Computed values

IrCoSi in #129 / PBEsol+SOC / density of states within about 0.2 eV of the Fermi level 1.039 states/eV per atom
Zr₂TaMn₃ in #123, under uniaxial strain of -0.8% in the [001] direction / PBEsol / density of states within about 0.2 eV of the Fermi level 0.987 states/eV per atom / largest spin moment on one atom 0.000 μB / energy relative to the unstrained cell 0.833 meV/atom / uniaxial stress, positive in tension -2.357 GPa
EuGe2-type BaSi₂, -3% [1-100] uniaxial strain, lateral dimensions fixed / PBEsol / density of states within about 0.2 eV of the Fermi level 0.353 states/eV per atom / mean Fermi velocity 6.018 10⁵ m/s / energy relative to the unstrained cell 9.306 meV/atom / uniaxial stress, positive in tension -4.090 GPa
PtAgF4 in C2/m / PBEsol (remark: doubtful) / density of states within about 0.2 eV of the Fermi level 0.840 states/eV per atom
L12 TiCo₃ in #221, under uniaxial strain of +1.5% in the [111] direction / PBEsol+SOC / density of states within about 0.2 eV of the Fermi level 1.310 states/eV per atom / largest spin moment on one atom 0.991 μB / largest orbital moment on one atom, in size 0.050 μB
NbMo₂S₄Se₂ in #156 / vdW-DF2 / density of states within about 0.2 eV of the Fermi level 0.326 states/eV per atom
PdAgZnIn in F-43m / HSE06 / density of states within about 0.2 eV of the Fermi level 0.241 states/eV per atom / mean Fermi velocity 14.54 10⁵ m/s / shear modulus (Hill average) 23.63 GPa / Young's modulus (Hill average) 66.10 GPa / elastic constant C11 118.9 GPa / elastic constant C12 103.9 GPa
MoCo₃Si₅ in #156, lattice parameters set to MoPt₃Si₅ values / r2SCAN+rVV10 (remark: doubtful: a control may not isolate what it is meant to, or may not be quite as described) / density of states within about 0.2 eV of the Fermi level 0.429 states/eV per atom
Mn₃Ni₅ in #65, under uniaxial strain of +1% in the [010] direction / PBEsol / density of states within about 0.2 eV of the Fermi level 0.831 states/eV per atom / spin polarisation near the Fermi level 17.51 % / largest spin moment on one atom 3.299 μB / energy relative to the unstrained cell 0.323 meV/atom / uniaxial stress, positive in tension 1.151 GPa
In₄NPAs₂ in #156 / LDA / density of states within about 0.2 eV of the Fermi level 0.099 states/eV per atom
hexagonal TiB₂, shear strain of +2.25% between the [1-100] and [11-20] directions / WC / density of states within about 0.2 eV of the Fermi level 0.134 states/eV per atom
Zr₂Ta₂NbCo in #12, +2% [001] uniaxial strain, lateral dimensions fixed / PBEsol / density of states within about 0.2 eV of the Fermi level 0.794 states/eV per atom / energy relative to the unstrained cell 5.241 meV/atom / uniaxial stress, positive in tension 4.774 GPa